DFT results

MACE-MPA-0 (machine-learned potential) run on perovskite MgGeO3 [Pnma] finished: formation energy from the elements = -2.18 eV per atom [experiment: MgGeO3 (phase not stated): formation enthalpy -1208.3 kJ/mol (298 K)]
DFT (PBEsol) run on ordered Mg0.5Zn0.5O [R-3m] finished: formation energy from the elements = -2.11 eV per atom
PET-OMat-S (machine-learned potential) run on MoWSeSTe2, 2D sheet finished: formation energy from the elements = -0.42 eV per atom
DFT (PBEsol) run on PtRu [P-6m2] finished: formation energy from the elements = 0.12 eV per atom
DFT (r2SCAN) run on CoNiPtSi6 [Imm2] (remark: doubtful: it includes the strain energy of another functional's geometry) finished: formation energy from the elements = -0.42 eV per atom
DFT (r2SCAN) run on Ag4Te3 [R-3m] finished: formation energy from the elements = -0.02 eV per atom
PBE+D3(BJ) run on MoNbS4 [Cm], 2D sheet, 1L finished: formation energy from the elements = -0.97 eV per atom
r2SCAN+D3(BJ) run on SnZnSe2 [R3m] finished: formation energy from the elements = -0.50 eV per atom